First-principles data

Co5LaP3 [Cmcm], (1 0 0) face, Co5LaP3-terminated, with Co5LaP3 beneath by r²SCAN -> outer atoms move out from slab middle (P) 0.03 Å, outer atoms move out from slab middle (La) 0.03 Å
SnAgY [P6_3mc], (10-10) face, AgSn-terminated, with 2 Y beneath by r²SCAN -> outer atoms move out from slab middle (Ag) -0.03 Å, outer atoms move out from slab middle (Sn) 0.04 Å
alpha-MnAs [P63/mmc], (0001) surface, ending in half a plane of As over Mn by r²SCAN -> outer atoms move out from slab middle (As) -0.02 Å
SnSO4 [P-1], (0 1 0) face, O-terminated, with O and Sn beneath by r²SCAN+rVV10 -> outer atoms move out from slab middle (O) -0.07 Å
PdTe2 [Cmce], (1 1 0) face, Te-terminated, with Pd beneath by r²SCAN+rVV10 -> outer atoms move out from slab middle (Te) -0.29 Å
BaGeS3 [P2_1/c], (1 0 -1) face, BaS-terminated, with S beneath by r²SCAN+rVV10 -> outer atoms move out from slab middle (Ba) -0.47 Å, outer atoms move out from slab middle (S) -0.05 Å
Sn2GeF8 [C2/m], (001) surface, ending in Sn over F by r²SCAN+rVV10 -> outer atoms move out from slab middle (Sn) -0.01 Å
In6TeO12 [R-3], (21-34) face, O-terminated, with In6TeO10 beneath by r²SCAN -> outer atoms move out from slab middle (O) 0.17 Å
rock-salt GeSe, (1 1 1) face, terminated by half a plane of Ge, with Se beneath by r²SCAN -> outer atoms move out from slab middle (Ge) -0.27 Å
Ca5InAl2 [I4/mcm], (101) surface, ending in half a plane of Ca over Ca and Al by r²SCAN -> outer atoms move out from slab middle (Ca) -0.21 Å
IrInBa2O6 [C2/m], (0 0 1) face, terminated by half a plane of In, with O beneath by r²SCAN -> outer atoms move out from slab middle (In) 0.17 Å
Sc4PSe2S [P2/m], (001) surface, ending in half a plane of Se over 2 Sc by r²SCAN -> outer atoms move out from slab middle (Se) -0.04 Å